First-principles data

DFT-HSE06 run on ordered Hf0.5Zr0.5O2 (space group Pc), (Sc_Hf–Y_Hf) defect complex, atomically ordered alloy, global-minimum geometry for each charge state q (remark: not checked against measurements) finished: formation energy relative to the unstrained crystal at -1.5% hydrostatic volume strain, defect charge 0 = 246 meV, formation energy relative to the unstrained crystal at +1.5% hydrostatic volume strain, defect charge 0 = -246 meV, E_form(ε_biax = -2%) − E_form(ε_biax = 0), (001) plane, q = 0 = 311 meV, E_form(ε_biax = +2%) − E_form(ε_biax = 0), (001) plane, q = 0 = -335 meV, formation energy change ΔE_form of the defect in charge state 0 (uniaxial stress ∥ [100], -1% strain) = 4 meV, formation energy change ΔE_form of the defect in charge state 0 (uniaxial stress ∥ [100], +1% strain) = -10 meV
DFT-HSE06 run on diamond cubic Si (space group Fd-3m), N on Si's site next to S on Si's site, in its lowest form at each charge finished: hydrostatic strain-induced shift in formation energy for charge state q = +1 at ΔV/V = -1.5%, with EF at the valence band maximum = -197 meV, hydrostatic strain-induced shift in formation energy for charge state q = +1 at ΔV/V = +1.5%, with EF at the valence band maximum = 187 meV, E_f(ε) − E_f(0) for charge state q = +1 with EF at the VBM, biaxial strain ε = -2% in the (001) plane, most favorable orientation = -264 meV, E_f(ε) − E_f(0) for charge state q = +1 with EF at the VBM, biaxial strain ε = +2% in the (001) plane, most favorable orientation = 456 meV, E_form(ε = -1%) − E_form(ε = 0), uniaxial σ ∥ [110], q = +1, EF = EV, lowest-energy orientation = -96 meV, E_form(ε = +1%) − E_form(ε = 0), uniaxial σ ∥ [110], q = +1, EF = EV, lowest-energy orientation = 19 meV
DFT-HSE06 run on m-ZrO2, (Ca_Zr–H_i) defect complex, most stable configuration of each charge state (remark: not checked against measurements) finished: hydrostatic strain-induced shift in formation energy for charge state q = -1 at ΔV/V = -1.5%, with EF at the valence band maximum = 151 meV, hydrostatic strain-induced shift in formation energy for charge state q = -1 at ΔV/V = +1.5%, with EF at the valence band maximum = -144 meV, change in defect formation energy at -2% biaxial strain in the (001) plane for charge state -1, with the Fermi level at the VBM = 414 meV, change in defect formation energy at +2% biaxial strain in the (001) plane for charge state -1, with the Fermi level at the VBM = -339 meV, strain-induced shift in formation energy for charge state q = -1 with EF at the valence band maximum, uniaxial stress along [100], ε = -1% = 102 meV, strain-induced shift in formation energy for charge state q = -1 with EF at the valence band maximum, uniaxial stress along [100], ε = +1% = -105 meV
DFT-HSE06 run on wurtzite ZnO (space group P6_3mc), (Ag_Zn–Na_Zn) defect complex, most stable configuration of each charge state (remark: not checked against measurements) finished: formation energy relative to the unstrained crystal at -1.5% hydrostatic volume strain, defect charge 0 = 165 meV, formation energy relative to the unstrained crystal at +1.5% hydrostatic volume strain, defect charge 0 = -165 meV, E_form(ε_biax = -2%) − E_form(ε_biax = 0), (001) plane, q = 0 = 202 meV, E_form(ε_biax = +2%) − E_form(ε_biax = 0), (001) plane, q = 0 = -334 meV, E_form(ε = -1%) − E_form(ε = 0), uniaxial σ ∥ [100], q = 0, lowest-energy orientation = 19 meV, E_form(ε = +1%) − E_form(ε = 0), uniaxial σ ∥ [100], q = 0, lowest-energy orientation = -69 meV
DFT-HSE06 run on zinc blende AlAs, Cu_Al, most stable configuration of each charge state (remark: the spin is unsure; not checked against measurements) finished: formation energy relative to the unstrained crystal at -1.5% hydrostatic volume strain, defect charge 0 = -23 meV, formation energy relative to the unstrained crystal at +1.5% hydrostatic volume strain, defect charge 0 = 20 meV, formation energy shift for q = 0 under -2% in-plane biaxial strain on (001), energetically preferred orientation = -184 meV, formation energy shift for q = 0 under +2% in-plane biaxial strain on (001), energetically preferred orientation = -45 meV, E_form(ε = -1%) − E_form(ε = 0), uniaxial σ ∥ [110], q = 0, lowest-energy orientation = -28 meV, E_form(ε = +1%) − E_form(ε = 0), uniaxial σ ∥ [110], q = 0, lowest-energy orientation = -41 meV
DFT-HSE06 run on 4H-SiC, (Ti_Si–C_i) defect complex, most stable configuration of each charge state (remark: not checked against measurements) finished: formation energy relative to the unstrained crystal at -1.5% hydrostatic volume strain, defect charge 0 = 333 meV, formation energy relative to the unstrained crystal at +1.5% hydrostatic volume strain, defect charge 0 = -325 meV, E_form(ε_biax = -2%) − E_form(ε_biax = 0), (001) plane, q = 0 = 1085 meV, E_form(ε_biax = +2%) − E_form(ε_biax = 0), (001) plane, q = 0 = -1068 meV, E_form(ε = -1%) − E_form(ε = 0), uniaxial σ ∥ [100], q = 0, lowest-energy orientation = 113 meV, E_form(ε = +1%) − E_form(ε = 0), uniaxial σ ∥ [100], q = 0, lowest-energy orientation = -270 meV
DFT-HSE06 run on β-Ga2O3 (space group C2/m), (In_Ga–O_i) defect complex, most stable configuration of each charge state (remark: the pair may not be bound; the supercell may bias an open shell's anisotropy; not checked against measurements) finished: hydrostatic strain-induced shift in formation energy for charge state q = +1 at ΔV/V = -1.5%, with EF at the valence band maximum = 285 meV, hydrostatic strain-induced shift in formation energy for charge state q = +1 at ΔV/V = +1.5%, with EF at the valence band maximum = -278 meV, change in defect formation energy at -2% biaxial strain in the (001) plane for charge state +1, with the Fermi level at the VBM = 512 meV, change in defect formation energy at +2% biaxial strain in the (001) plane for charge state +1, with the Fermi level at the VBM = -391 meV, strain-induced shift in formation energy for charge state q = +1 with EF at the valence band maximum, uniaxial stress along [100], ε = -1% = 38 meV, strain-induced shift in formation energy for charge state q = +1 with EF at the valence band maximum, uniaxial stress along [100], ε = +1% = -35 meV
DFT-HSE06 run on quartz (SiO2) (space group P3_221), (Al_Si–N_O) defect complex, most stable configuration of each charge state (remark: the supercell may bias an open shell's anisotropy; depends on the cell's size; not checked against measurements) finished: hydrostatic strain-induced shift in formation energy for charge state q = +1 at ΔV/V = -1.5%, with EF at the valence band maximum = -28 meV, hydrostatic strain-induced shift in formation energy for charge state q = +1 at ΔV/V = +1.5%, with EF at the valence band maximum = 40 meV, change in defect formation energy at -2% biaxial strain in the (001) plane for charge state +1, with the Fermi level at the VBM = 59 meV, change in defect formation energy at +2% biaxial strain in the (001) plane for charge state +1, with the Fermi level at the VBM = -16 meV, E_form(ε = -1%) − E_form(ε = 0), uniaxial σ ∥ [100], q = +1, EF = EV, lowest-energy orientation = -74 meV, E_form(ε = +1%) − E_form(ε = 0), uniaxial σ ∥ [100], q = +1, EF = EV, lowest-energy orientation = -87 meV
DFT-HSE06 run on wurtzite GaN (space group P63mc), Ca on Ga's site next to Sn on Ga's site, in its lowest form at each charge (remark: not checked against measurements) finished: formation energy relative to the unstrained crystal at -1.5% hydrostatic volume strain, defect charge 0 = 324 meV, formation energy relative to the unstrained crystal at +1.5% hydrostatic volume strain, defect charge 0 = -315 meV, E_form(ε_biax = -2%) − E_form(ε_biax = 0), (001) plane, q = 0 = 751 meV, E_form(ε_biax = +2%) − E_form(ε_biax = 0), (001) plane, q = 0 = -766 meV, E_form(ε = -1%) − E_form(ε = 0), uniaxial σ ∥ [100], q = 0, lowest-energy orientation = 126 meV, E_form(ε = +1%) − E_form(ε = 0), uniaxial σ ∥ [100], q = 0, lowest-energy orientation = -134 meV
DFT-HSE06 run on α-Al2O3, (C_Al–Mg_Al) defect complex, most stable configuration of each charge state (remark: the supercell may bias an open shell's anisotropy; not checked against measurements) finished: hydrostatic strain-induced shift in formation energy for charge state q = +1 at ΔV/V = -1.5%, with EF at the valence band maximum = 161 meV, hydrostatic strain-induced shift in formation energy for charge state q = +1 at ΔV/V = +1.5%, with EF at the valence band maximum = -171 meV, change in defect formation energy at -2% biaxial strain in the (001) plane for charge state +1, with the Fermi level at the VBM = 112 meV, change in defect formation energy at +2% biaxial strain in the (001) plane for charge state +1, with the Fermi level at the VBM = -17 meV, E_form(ε = -1%) − E_form(ε = 0), uniaxial σ ∥ [100], q = +1, EF = EV, lowest-energy orientation = 5 meV, E_form(ε = +1%) − E_form(ε = 0), uniaxial σ ∥ [100], q = +1, EF = EV, lowest-energy orientation = -17 meV
DFT-HSE06 run on periclase (MgO), (B_Mg–Ti_Mg) defect complex, most stable configuration of each charge state (remark: not checked against measurements) finished: hydrostatic strain-induced shift in formation energy for charge state q = +3 at ΔV/V = -1.5%, with EF at the valence band maximum = 98 meV, hydrostatic strain-induced shift in formation energy for charge state q = +3 at ΔV/V = +1.5%, with EF at the valence band maximum = -102 meV, E_f(ε) − E_f(0) for charge state q = +3 with EF at the VBM, biaxial strain ε = -2% in the (001) plane, most favorable orientation = 242 meV, E_f(ε) − E_f(0) for charge state q = +3 with EF at the VBM, biaxial strain ε = +2% in the (001) plane, most favorable orientation = -154 meV, E_form(ε = -1%) − E_form(ε = 0), uniaxial σ ∥ [110], q = +3, EF = EV, lowest-energy orientation = 95 meV, E_form(ε = +1%) − E_form(ε = 0), uniaxial σ ∥ [110], q = +3, EF = EV, lowest-energy orientation = 67 meV
DFT-HSE06 run on monoclinic HfO2 (space group P2_1/c), (Lu_Hf–Ta_Hf) defect complex, most stable configuration of each charge state (remark: not checked against measurements) finished: formation energy relative to the unstrained crystal at -1.5% hydrostatic volume strain, defect charge 0 = 25 meV, formation energy relative to the unstrained crystal at +1.5% hydrostatic volume strain, defect charge 0 = -30 meV, E_form(ε_biax = -2%) − E_form(ε_biax = 0), (001) plane, q = 0 = 28 meV, E_form(ε_biax = +2%) − E_form(ε_biax = 0), (001) plane, q = 0 = -50 meV, formation energy change ΔE_form of the defect in charge state 0 (uniaxial stress ∥ [100], -1% strain) = 8 meV, formation energy change ΔE_form of the defect in charge state 0 (uniaxial stress ∥ [100], +1% strain) = -10 meV
DFT-HSE06 run on sphalerite ZnTe, N_Te, most stable configuration of each charge state (remark: not checked against measurements) finished: hydrostatic strain-induced shift in formation energy for charge state q = -1 at ΔV/V = -1.5%, with EF at the valence band maximum = -228 meV, hydrostatic strain-induced shift in formation energy for charge state q = -1 at ΔV/V = +1.5%, with EF at the valence band maximum = 217 meV, change in defect formation energy at -2% biaxial strain in the (001) plane for charge state -1, with the Fermi level at the VBM = -348 meV, change in defect formation energy at +2% biaxial strain in the (001) plane for charge state -1, with the Fermi level at the VBM = 165 meV, strain-induced shift in formation energy for charge state q = -1 with EF at the valence band maximum, uniaxial stress along [110], ε = -1% = -117 meV, strain-induced shift in formation energy for charge state q = -1 with EF at the valence band maximum, uniaxial stress along [110], ε = +1% = 41 meV
DFT-HSE06 run on zinc blende CdTe, Ge_Cd, most stable configuration of each charge state (remark: not checked against measurements) finished: formation energy relative to the unstrained crystal at -1.5% hydrostatic volume strain, defect charge 0 = 27 meV, formation energy relative to the unstrained crystal at +1.5% hydrostatic volume strain, defect charge 0 = -26 meV, E_form(ε_biax = -2%) − E_form(ε_biax = 0), (001) plane, q = 0 = 16 meV, E_form(ε_biax = +2%) − E_form(ε_biax = 0), (001) plane, q = 0 = -32 meV, formation energy change ΔE_form of the defect in charge state 0 (uniaxial stress ∥ [110], -1% strain) = 3 meV, formation energy change ΔE_form of the defect in charge state 0 (uniaxial stress ∥ [110], +1% strain) = -10 meV
DFT-HSE06 run on zinc blende GaAs (space group F-43m), (Cu_Ga–Si_As) defect complex, most stable configuration of each charge state finished: hydrostatic strain-induced shift in formation energy for charge state q = -1 at ΔV/V = -1.5%, with EF at the valence band maximum = -46 meV, hydrostatic strain-induced shift in formation energy for charge state q = -1 at ΔV/V = +1.5%, with EF at the valence band maximum = 41 meV, E_f(ε) − E_f(0) for charge state q = -1 with EF at the VBM, biaxial strain ε = -2% in the (001) plane, most favorable orientation = -226 meV, E_f(ε) − E_f(0) for charge state q = -1 with EF at the VBM, biaxial strain ε = +2% in the (001) plane, most favorable orientation = -134 meV, E_form(ε = -1%) − E_form(ε = 0), uniaxial σ ∥ [110], q = -1, EF = EV, lowest-energy orientation = -137 meV, E_form(ε = +1%) − E_form(ε = 0), uniaxial σ ∥ [110], q = -1, EF = EV, lowest-energy orientation = -62 meV
RPBE run on face-centered cubic Co, Cd_Co (remark: this method missed its lab check) finished: formation energy relative to the unstrained crystal at -1.5% hydrostatic volume strain = 161 meV, formation energy relative to the unstrained crystal at +1.5% hydrostatic volume strain = -156 meV, formation energy shift under -2% in-plane biaxial strain on (111) = 320 meV, formation energy shift under +2% in-plane biaxial strain on (111) = -296 meV, ΔE^f (σ ∥ [100], ε = -1%) = 28 meV, ΔE^f (σ ∥ [100], ε = +1%) = -29 meV
DFT-HSE06 run on wurtzite AlN, (Li_Al–Zn_Al) defect complex, most stable configuration of each charge state (remark: not checked against measurements) finished: hydrostatic strain-induced shift in formation energy for charge state q = -1 at ΔV/V = -1.5%, with EF at the valence band maximum = 158 meV, hydrostatic strain-induced shift in formation energy for charge state q = -1 at ΔV/V = +1.5%, with EF at the valence band maximum = -166 meV, change in defect formation energy at -2% biaxial strain in the (001) plane for charge state -1, with the Fermi level at the VBM = 524 meV, change in defect formation energy at +2% biaxial strain in the (001) plane for charge state -1, with the Fermi level at the VBM = -625 meV, E_form(ε = -1%) − E_form(ε = 0), uniaxial σ ∥ [100], q = -1, EF = EV, lowest-energy orientation = 89 meV, E_form(ε = +1%) − E_form(ε = 0), uniaxial σ ∥ [100], q = -1, EF = EV, lowest-energy orientation = -129 meV
DFT-HSE06 run on ZB InP, (C_P–P_In) defect complex, most stable configuration of each charge state finished: hydrostatic strain-induced shift in formation energy for charge state q = -1 at ΔV/V = -1.5%, with EF at the valence band maximum = -188 meV, hydrostatic strain-induced shift in formation energy for charge state q = -1 at ΔV/V = +1.5%, with EF at the valence band maximum = 171 meV, E_f(ε) − E_f(0) for charge state q = -1 with EF at the VBM, biaxial strain ε = -2% in the (001) plane, most favorable orientation = -381 meV, E_f(ε) − E_f(0) for charge state q = -1 with EF at the VBM, biaxial strain ε = +2% in the (001) plane, most favorable orientation = -23 meV, E_form(ε = -1%) − E_form(ε = 0), uniaxial σ ∥ [110], q = -1, EF = EV, lowest-energy orientation = -143 meV, E_form(ε = +1%) − E_form(ε = 0), uniaxial σ ∥ [110], q = -1, EF = EV, lowest-energy orientation = 7 meV
DFT-HSE06 run on zinc blende GaP, Sb_Ga, most stable configuration of each charge state (remark: not checked against measurements) finished: hydrostatic strain-induced shift in formation energy for charge state q = +2 at ΔV/V = -1.5%, with EF at the valence band maximum = 111 meV, hydrostatic strain-induced shift in formation energy for charge state q = +2 at ΔV/V = +1.5%, with EF at the valence band maximum = -107 meV, change in defect formation energy at -2% biaxial strain in the (001) plane for charge state +2, with the Fermi level at the VBM = 328 meV, change in defect formation energy at +2% biaxial strain in the (001) plane for charge state +2, with the Fermi level at the VBM = 108 meV, strain-induced shift in formation energy for charge state q = +2 with EF at the valence band maximum, uniaxial stress along [110], ε = -1% = 161 meV, strain-induced shift in formation energy for charge state q = +2 with EF at the valence band maximum, uniaxial stress along [110], ε = +1% = 27 meV
DFT-HSE06 run on zircon-type HfSiO4, (B_Si–La_Hf) defect complex, most stable configuration of each charge state (remark: the pair may not be bound; not checked against measurements) finished: hydrostatic strain-induced shift in formation energy for charge state q = -2 at ΔV/V = -1.5%, with EF at the valence band maximum = 254 meV, hydrostatic strain-induced shift in formation energy for charge state q = -2 at ΔV/V = +1.5%, with EF at the valence band maximum = -259 meV, change in defect formation energy at -2% biaxial strain in the (001) plane for charge state -2, with the Fermi level at the VBM = 521 meV, change in defect formation energy at +2% biaxial strain in the (001) plane for charge state -2, with the Fermi level at the VBM = -537 meV, E_form(ε = -1%) − E_form(ε = 0), uniaxial σ ∥ [100], q = -2, EF = EV, lowest-energy orientation = 120 meV, E_form(ε = +1%) − E_form(ε = 0), uniaxial σ ∥ [100], q = -2, EF = EV, lowest-energy orientation = -129 meV
DFT-HSE06 run on wurtzite BeO (space group P6_3mc), (Li_Be–v_O) defect complex, most stable configuration of each charge state (remark: not checked against measurements) finished: hydrostatic strain-induced shift in formation energy for charge state q = -1 at ΔV/V = -1.5%, with EF at the valence band maximum = 46 meV, hydrostatic strain-induced shift in formation energy for charge state q = -1 at ΔV/V = +1.5%, with EF at the valence band maximum = -54 meV, change in defect formation energy at -2% biaxial strain in the (001) plane for charge state -1, with the Fermi level at the VBM = 93 meV, change in defect formation energy at +2% biaxial strain in the (001) plane for charge state -1, with the Fermi level at the VBM = -267 meV, E_form(ε = -1%) − E_form(ε = 0), uniaxial σ ∥ [100], q = -1, EF = EV, lowest-energy orientation = 17 meV, E_form(ε = +1%) − E_form(ε = 0), uniaxial σ ∥ [100], q = -1, EF = EV, lowest-energy orientation = -53 meV
DFT-HSE06 run on zinc blende ZnS, Pb_Zn, most stable configuration of each charge state (remark: not checked against measurements) finished: formation energy relative to the unstrained crystal at -1.5% hydrostatic volume strain, defect charge 0 = 172 meV, formation energy relative to the unstrained crystal at +1.5% hydrostatic volume strain, defect charge 0 = -167 meV, E_form(ε_biax = -2%) − E_form(ε_biax = 0), (001) plane, q = 0 = 178 meV, E_form(ε_biax = +2%) − E_form(ε_biax = 0), (001) plane, q = 0 = -193 meV, formation energy change ΔE_form of the defect in charge state 0 (uniaxial stress ∥ [110], -1% strain) = 43 meV, formation energy change ΔE_form of the defect in charge state 0 (uniaxial stress ∥ [110], +1% strain) = -51 meV
DFT-HSE06 run on diamond-cubic Ge (space group Fd-3m), In on Ge's site next to N on Ge's site, in its lowest form at each charge finished: hydrostatic strain-induced shift in formation energy for charge state q = -1 at ΔV/V = -1.5%, with EF at the valence band maximum = -86 meV, hydrostatic strain-induced shift in formation energy for charge state q = -1 at ΔV/V = +1.5%, with EF at the valence band maximum = 78 meV, E_f(ε) − E_f(0) for charge state q = -1 with EF at the VBM, biaxial strain ε = -2% in the (001) plane, most favorable orientation = -286 meV, E_f(ε) − E_f(0) for charge state q = -1 with EF at the VBM, biaxial strain ε = +2% in the (001) plane, most favorable orientation = -72 meV, E_form(ε = -1%) − E_form(ε = 0), uniaxial σ ∥ [110], q = -1, EF = EV, lowest-energy orientation = -115 meV, E_form(ε = +1%) − E_form(ε = 0), uniaxial σ ∥ [110], q = -1, EF = EV, lowest-energy orientation = -24 meV
DFT-HSE06 run on CuAu-I ordered InGaAs2 (space group P-4m2), Te on As's site next to Zn on Ga's site, an ordered alloy, in its lowest form at each charge (remark: not checked against measurements) finished: formation energy relative to the unstrained crystal at -1.5% hydrostatic volume strain, defect charge 0 = 75 meV, formation energy relative to the unstrained crystal at +1.5% hydrostatic volume strain, defect charge 0 = -73 meV, E_form(ε_biax = -2%) − E_form(ε_biax = 0), (001) plane, q = 0 = 115 meV, E_form(ε_biax = +2%) − E_form(ε_biax = 0), (001) plane, q = 0 = -120 meV, E_form(ε = -1%) − E_form(ε = 0), uniaxial σ ∥ [100] in tetragonal indexing, q = 0, lowest-energy orientation = 23 meV, E_form(ε = +1%) − E_form(ε = 0), uniaxial σ ∥ [100] in tetragonal indexing, q = 0, lowest-energy orientation = -35 meV